DFT results

The band of the antisymmetric Si-O stretch of O bonded to two Si (one mode per cell) at the reacting site after the step O-H* + SiMe3(NMe2) → O-SiMe3* + HNMe2 on α-cristobalite SiO2(101) surface with 2.4 trimethylsiloxy and 2.4 OH groups per nm² (slab model with a cell area of 1.6 nm²) was studied in PBEsol (remark: not checked against measurements; one of several forms of this termination; the product may have lower forms; rough, from few k-points), where its per-cell infrared absorption intensity summed over x and y in the surface plane equals 9.6 km/mol.